| Crystal | Symmetry | System | Method | Result |
|---|---|---|---|---|
| VCo2NiSi2 | Pmn21 | at 4 GPa | DFT (PBE) | largest V–ligand distance in the first coordination shell 2.840 Å; volumetric change -1.897 % |
| Ga<sub>5</sub>VTi | No. 26 | under biaxial strain of -1% in the (010) plane | r2SCAN meta-GGA | largest V–ligand distance in the first coordination shell 2.734 Å; strain component in the direction normal to (010) 0.546 % |
| WTiV2Si4 | Pmm2 | -1.5% biaxial strain in the (100) plane | DFT (PBEsol) | largest V–ligand distance in the first coordination shell 3.081 Å; strain component in the direction normal to (100) 1.943 % |
| VCo<sub>2</sub>Li<sub>3</sub>O<sub>6</sub> | No. 12 | -2% axial strain in the [010] direction | DFT (PBEsol) | largest V–ligand distance in the first coordination shell 1.979 Å; avg. transverse strain ε<sub>T</sub> 0.509 % |
| Hf2VC3 | C2/m | +1% uniaxial strain along [010] | DFT (PBE) | largest V–ligand distance in the first coordination shell 2.227 Å; avg. transverse strain ε<sub>T</sub> -0.206 % |
| WVO<sub>5</sub> | No. 25 | under biaxial strain of +4.5% in the (001) plane | DFT (PBE) | largest V–ligand distance in the first coordination shell 1.815 Å; strain component in the direction normal to (001) -1.063 % |
| HfVO4 | Cmmm | - | DFT (PBEsol) | largest V–ligand distance in the first coordination shell 1.961 Å |
| triclinic nickel metavanadate | - | +2% axial strain in the [001] direction | DFT (PBEsol) | largest V–ligand distance in the first coordination shell 2.001 Å; avg. transverse strain ε<sub>T</sub> -0.522 % |
| VNb<sub>3</sub>O<sub>8</sub> | No. 10 | under biaxial strain of -3% in the (001) plane | DFT (PBE) | largest V–ligand distance in the first coordination shell 1.993 Å; strain component in the direction normal to (001) 3.413 % |
| HfV2MoN4 | P2/m | -1.6% biaxial strain in the (001) plane | DFT (PBE) | largest V–ligand distance in the first coordination shell 2.187 Å; strain component in the direction normal to (001) 0.771 % |
| beta-Mn2V2O7 | C2/m | +1.2% uniaxial strain along [010] | DFT (PBE) | largest V–ligand distance in the first coordination shell 1.806 Å; avg. transverse strain ε<sub>T</sub> -0.446 % |
| TiTaV<sub>2</sub>C<sub>4</sub> | No. 13 | under biaxial strain of -1.5% in the (100) plane | DFT (PBE) | largest V–ligand distance in the first coordination shell 2.124 Å; strain component in the direction normal to (100) 0.926 % |
| VW<sub>3</sub>S<sub>8</sub> | No. 25 | -1.6% axial strain in the [100] direction | PBE+D3(BJ) | largest V–ligand distance in the first coordination shell 2.366 Å; avg. transverse strain ε<sub>T</sub> 0.263 % |
| TiVO4 | Cm | +2.4% biaxial strain in the (010) plane | DFT (PBE) | largest V–ligand distance in the first coordination shell 2.195 Å; strain component in the direction normal to (010) -1.841 % |
| V<sub>2</sub>TiWO<sub>8</sub> | No. 10 | external pressure of 4 GPa | DFT (PBE) | largest V–ligand distance in the first coordination shell 2.016 Å; volumetric change -1.840 % |
| V<sub>2</sub>TiHfO<sub>8</sub> | No. 35 | under biaxial strain of -2% in the (010) plane | r2SCAN meta-GGA | largest V–ligand distance in the first coordination shell 2.013 Å; strain component in the direction normal to (010) 0.905 % |
| CrVS4 | P2/m | -2% biaxial strain in the (001) plane | PBE+D3(BJ) | largest V–ligand distance in the first coordination shell 2.328 Å; strain component in the direction normal to (001) 1.893 % |
| VTa<sub>4</sub>C<sub>5</sub> | No. 12 | external pressure of 6 GPa | r2SCAN meta-GGA | largest V–ligand distance in the first coordination shell 2.183 Å; volumetric change -1.809 % |
| V<sub>3</sub>MoO<sub>8</sub> | No. 12 | under biaxial strain of -0.75% in the (001) plane | r2SCAN meta-GGA | largest V–ligand distance in the first coordination shell 1.970 Å; strain component in the direction normal to (001) 0.879 % |
| WVZr | No. 74 | under biaxial strain of -0.5% in the (001) plane | DFT (PBE) | largest V–ligand distance in the first coordination shell 2.653 Å; strain component in the direction normal to (001) 0.638 % |
| MoVNbO<sub>8</sub> | No. 8 | +1% axial strain in the [001] direction | r2SCAN meta-GGA | largest V–ligand distance in the first coordination shell 1.725 Å; avg. transverse strain ε<sub>T</sub> -0.155 % |
| Sn<sub>2</sub>Mn<sub>3</sub>V<sub>3</sub> | No. 6 | -2% axial strain in the [010] direction | DFT (PBEsol) | largest V–ligand distance in the first coordination shell 3.171 Å; avg. transverse strain ε<sub>T</sub> 0.649 % |
| MoW<sub>4</sub>V<sub>3</sub>Zr<sub>2</sub> | No. 35 | - | r2SCAN meta-GGA | largest V–ligand distance in the first coordination shell 3.149 Å |
| VTaZrSc | No. 25 | under biaxial strain of +0.75% in the (001) plane | DFT (PBEsol) | largest V–ligand distance in the first coordination shell 3.384 Å; strain component in the direction normal to (001) -0.744 % |
| VRb<sub>2</sub>PAs | No. 71 | external pressure of 1.5 GPa | DFT (PBEsol) | largest V–ligand distance in the first coordination shell 2.422 Å; volumetric change -5.173 % |
| VTi3Si4 | Pmmm | - | DFT (PBEsol) | largest V–ligand distance in the first coordination shell 2.793 Å |
| zinc metavanadate | No. 5 | +0.5% axial strain in the [001] direction | DFT (PBEsol) | largest V–ligand distance in the first coordination shell 1.662 Å |